Computed values

Cd₃Se₂Te (P3m1) by GGA-PBEsol -> formation energy -0.5 eV atom⁻¹